{"formula": "LaScO2Se", "sg": "Cmcm", "xc": "r2SCAN shifted to the HSE06 gap", "refractive index at long wavelengths": 2.41, "electronic permittivity": 5.81, "refractive index at 589 nm": 2.56, "birefringence at long wavelengths": 0.220, "birefringence at 589 nm": 0.286, "Abbe number": 12}
{"formula": "C10H7BrN2O2", "sg": "P-1", "xc": "r2SCAN+rVV10 shifted to the HSE06 gap", "refractive index at long wavelengths": 2.07, "electronic permittivity": 4.27, "refractive index at 589 nm": 2.53, "birefringence at long wavelengths": 1.124, "birefringence at 589 nm": 2.061, "onset of direct absorption at 1 per μm [eV]": 2.34}